formula	system	method	remark	result
the reaction POF3* → PF3* + O* on Mo(110)	-	harmonic transition-state theory on r2SCAN+rVV10//rev-vdW-DF2	the same calculation in rev-vdW-DF2 missed its lab check on barriers	log10(kf/s⁻¹) at 200 °C 11.9; log10(kf/s⁻¹) at 300 °C 12.0; log10(kf/s⁻¹) at 400 °C 12.1; log10 of the reverse rate constant in s⁻¹ at 300 °C, per site at unit coverages 0.7; base-10 logarithm of the reactive sticking coefficient at 300 °C 0.0
HF(ads) → F(ads) + H(ads) on Ru(0001) with 9.8 F atoms per nm² preadsorbed	1.02 nm² surface supercell	harmonic transition-state theory on r2SCAN+rVV10//rev-vdW-DF2	the same calculation in rev-vdW-DF2 missed its lab check on clean surfaces' barriers; an adsorbed state may be short-lived; the barrier may be too high, as the path starts above the reactants' lowest state; the layer rearranges into a higher form than its reference, and a lower one may exist	log10(kf/s⁻¹) at 200 °C -3.9; log10(kf/s⁻¹) at 300 °C -0.9; log10(kf/s⁻¹) at 400 °C 1.3